compound; method; remark; reaction barrier measured from the adsorbed reactant [eV]
CHCCH(ads) → CHC(ads) + CH(ads) on Mo(321); RPBE//rev-vdW-DF2; -; 0.81
CCHCH₂CCCHCHC(ads) → CCHCH₂CC(ads) + CHCHC(ads) on Ru(0001); optB88-vdW//rev-vdW-DF2; the same calculation in rev-vdW-DF2 missed its lab check; 1.21